{"compound": "tetragonal zinc tin antimonide", "space_group": "I4̄2d", "system": "+0.8% uniaxial strain along [001]", "method": "DFT-PBEsol", "lowest optical phonon at the zone centre (negative if imaginary) [cm⁻¹]": 43.26}
{"compound": "rhombohedral Pd₃Ni₄", "space_group": "R3̄m", "system": "spins ferromagnetic", "method": "DFT (r2SCAN)", "remark": "doubtful: it includes the strain energy of another functional's geometry", "formation energy [eV/atom]": 0.07}
{"compound": "GdCo5", "space_group": "P6/mmm", "experiment": "saturation moment per atom = 0.217 μB (CaCu5 type, 1.4 K)", "method": "DFT-PBE", "net magnetic moment [μB/atom]": 2.34}
{"compound": "tetragonal CoNi₃Al₄", "space_group": "P4/mmm", "system": "at 3 GPa", "method": "DFT-PBEsol", "lattice constant a [Å]": 2.831, "lattice constant c [Å]": 11.40, "density [g/cm³]": 6.232, "mean distance to the nearest neighbour [Å]": 2.453, "shortest distance from Al to its first shell of neighbours [Å]": 2.444, "longest distance from Al to its first shell of neighbours [Å]": 2.468}
{"compound": "Mg2SeS", "space_group": "P4/mmm", "method": "DFT-PBE", "formation energy [eV/atom]": -1.32}
{"compound": "trigonal Pb₃SSe₂", "space_group": "P3̄m1", "method": "DFT (LDA)", "volume [Å³/atom]": 26.1}
{"compound": "trigonal Al₄Se₃S", "space_group": "P3m1", "method": "PBE+D3(BJ)", "density [g/cm³]": 3.296, "mean distance to the nearest neighbour [Å]": 2.420, "lattice constant a [Å]": 3.687, "mean distance from the Al site to its 4 nearest neighbours [Å]": 2.456}
{"compound": "rhombohedral lithium metaantimonate", "space_group": "R3̄", "method": "optB86b-vdW", "computed band gap [eV]": 3.14}